DFT results

- ScPtSi in Pnma, No. 62, relaxed using the r2SCAN functional, b the shortest axis and c the longest: PBEsol + Boltzmann transport with a constant mean free path (remark: the same calculation in r2SCAN missed its lab check; so anisotropic that a polycrystal's value can lie far from the mean) ordinary weak-field Hall coefficient at 295 K (negative if electron-like) (field along a) 3.80 ×10⁻¹⁰ m³/C, ordinary weak-field Hall coefficient at 295 K (negative if electron-like) (field along b) 1.67 ×10⁻¹⁰ m³/C, ordinary weak-field Hall coefficient at 295 K (negative if electron-like) (field along c) 2.61 ×10⁻¹⁰ m³/C, ordinary weak-field Hall coefficient at 295 K (negative if electron-like) (averaged over directions) 2.69 ×10⁻¹⁰ m³/C
- SiClF$_{3}$_ads → SiClF$_{2}$_ads + F_ads on silicon-terminated NiSi$_{2}$(111): harmonic transition-state theory on RPBE//rev-vdW-DF2 (remark: the reactant is unbound in this method, so this means little) log10 of the forward rate constant in s⁻¹ (200 °C) -1.2, log10 of the forward rate constant in s⁻¹ (300 °C) 1.0, log10 of the forward rate constant in s⁻¹ (400 °C) 2.6